Formula; Space group; System; Method; Remark; Result; lab value
AgCdGaP2S2Si; P-421m, no. 113; -; r2SCAN meta-GGA; -; "rigidity modulus 27 GPa; modulus of elasticity 72 GPa"; -
potassium indium bismuth antimonide K2In2BiSb; C2/m, no. 12; -; r²SCAN+rVV10; -; "rigidity modulus 14 GPa; modulus of elasticity 36 GPa"; -
LiNaS3ScSeY; R3m, no. 160; -; HSE06 hybrid DFT; -; calculated E_gap 2.4 eV; -
B2O5Si; Pbam, no. 55; -; HSE06 hybrid DFT; -; calculated minimum direct band gap 8.38 eV; -
Nb3O12PbRbW(11-20) surface; R3m, no. 160; -; r2SCAN meta-GGA; -; surface energy γ 0.7 J/m^2; -
C5H8ON2F4(0 1 0) surface; C2/c, no. 15; -; r²SCAN+rVV10; -; surface energy γ 0.2 J/m^2; -
In4S3; C2/m; temperature: 600, bands: hse06, carriers: holes, doping: 19; phonons at Γ and the response to a field (r²SCAN); -; "εs (AMSET input) 20.6; effective POP energy 15 meV"; -
Sr3WO6; P43; -; r²SCAN+U; -; atomic volume 14 A^3/atom; -
Bi3Po2Te2; R-3m, no. 166; -; r2SCAN meta-GGA; -; ρ(300 K) 73 μΩ cm; -
HgI3SbZn2; Pmm2, no. 25; carriers: both; HSE06 hybrid DFT; or more; mh* in the heaviest direction (HSE06) 50 m₀; -
bismuth palladium telluride BiPd3Te2; P63/mmc, no. 194; -; r²SCAN+rVV10; -; atomic volume 22 A^3/atom; -
chalcopyrite As2GeZn; I-42d, no. 122; -; r2SCAN meta-GGA; -; ΔEf -0.2 eV per atom; formation enthalpy = -73.2 kJ/mol